Simulation summary

When AgSn2Te4 (No. 166) is calculated with r2SCAN+rVV10, the band centre from the Fermi level (filled shells, Te 5s) is -11.11 eV, the electrons per atom (filled shells, Te 5p) is 4.3 and the band centre from the Fermi level (filled shells, Te 5p) is -2.62 eV.
We ran r2SCAN meta-GGA on P2Ru2Yb (No. 139) and found that its band centre from the Fermi level (filled shells, P 3p) is -5.38 eV.
We ran r2SCAN meta-GGA on CDyFe2Si (No. 63) and found that its band centre from the Fermi level (filled shells, C 2p) is -3.57 eV.
When Y5GeSe4 (I4/m) is calculated with r2SCAN meta-GGA, the band centre from the Fermi level (filled shells, Se 4p) is -5.09 eV.
When AgNb3S8V (No. 160) is calculated with r2SCAN+rVV10, the band centre from the Fermi level (filled shells, S 3p) is -3.47 eV.
We ran r2SCAN+rVV10 on InSb3 (No. 63) and found that its band centre from the Fermi level (filled shells, Sb 5p) is -2.82 eV.
When Co2RhSe12Ta4 (No. 12) is calculated with r2SCAN+rVV10, the band centre from the Fermi level (filled shells, Se 4p) is -3.32 eV.
When CLaY (No. 59) is calculated with r2SCAN+rVV10, the band centre from the Fermi level (filled shells, C 2p) is -1.89 eV.